Calculated properties

With MACE-MPA-0 (machine-learned potential), we obtain for Ta3Nb4WC4 in P3m1 a single-crystal elastic constant C44 of 88.63 GPa. With PBE, we obtain for monoclinic La3ScO6 in Cm (with the lattice vectors of La3YO6) a calculated Eg of 3.63 eV. Calculations on PbSrGe2O6 in P4/mmm with PBE+D3(BJ) yield a B0 of 152 GPa. With HSE06@PBE, we obtain for rhombohedral Cd3BeS3Se in R3m (sheared by +1.5% between the [1-100] and [11-20] axes) a calculated Eg of 2.38 eV.